DFT results

Q: What does HSE give for orthorhombic Ca₂PdCuAl₄ (Amm2)?
A: The N(E) within ~0.2 eV of E_F is 0.333 states/eV per atom.

Task: estimate the MS0 result for hexagonal Ca₂AgAuAs₂ (P6̄m2).
Answer: N(E) within ~0.2 eV of E_F 0.034 states/eV per atom

Q: What does r²SCAN give for the (101̄1) facet of rhombohedral Ti₃In₂ (R3̄m) (3.9-Å-thick slab)?
A: The N(E) within ~0.2 eV of E_F is 0.632 states/eV per atom, the spin polarisation of the electronic states near the Fermi level is -29.21 % and the largest single-site spin moment (m_max) is 1.037 Bohr magnetons.

Task: estimate the rev-vdW-DF2 result for a 2D form of monoclinic NbSnS₂Se₂ (C2/m) (2L).
Answer: N(E) within ~0.2 eV of E_F 0.434 states/eV per atom